Calculated properties

PBEsol on HSE06 geometries run on wurtzite aluminium nitride, complex of a Be-for-Al substitution and a C-for-N substitution, charge -1, spin 1/2, about C3v symmetry, nucleus: Al with 4 N at 1.88 to 1.90 Å, 4.32 Å from the atom with the most spin, mean of 6 alike finished: quadrupole coupling eQVzz/h of ²⁷Al = 2.12 MHz, net spin on the atom (in its Voronoi cell) = 0.002 electrons
PBEsol on HSE06 geometries run on sapphire (aluminium oxide), complex of a C-for-O substitution and an Y-for-Al substitution, charge +1, spin 1/2, about C1 symmetry, nucleus: Al with 6 O at 1.84 to 1.97 Å, 2.88 Å from the atom with the most spin (remark: a lower, rearranged state exists) finished: quadrupole coupling eQVzz/h of ²⁷Al = 4.18 MHz, net spin on the atom (in its Voronoi cell) = 0.007 electrons